DFT results

Compound & Symmetry & Theory & Heat of formation [eV per atom] \\
\hline
AlCoMg$_2$ & P6$_3$/mmc & TPSS & -0.02 \\